Within DFT (r2SCAN), InGa2Al2As5 (space group Imm2, orthorhombic) is found to have a direction-averaged hole mass m_h (harmonic mean) of 0.191 m_0, a G_Hill of 42.01 GPa, a Young's modulus E in the Hill approximation of 105.2 GPa, a Voigt-Reuss-Hill Poisson ratio ν_VRH of 0.252 and a calculated Vickers hardness (empirical relation) of 6.343 GPa. Ba2Bi2O2Se3 (space group C2/m) was studied in DFT-LDA (remark: doubtful), where its direction-averaged hole mass m_h (harmonic mean) equals 0.466 m_0. Sr3PbS4 (space group Pm-3m, cubic) was studied in DFT (r2SCAN), where its direction-averaged hole mass m_h (harmonic mean) equals 0.181 m_0 and its PbS–SrS mixing energy (Fm-3m endmembers as reference) equals -9.433 meV atom⁻¹. Within r2SCAN+D3(BJ), RbKP2F8 (space group C2) (remark: doubtful) is found to have a direction-averaged hole mass m_h (harmonic mean) of 6.155 m_0.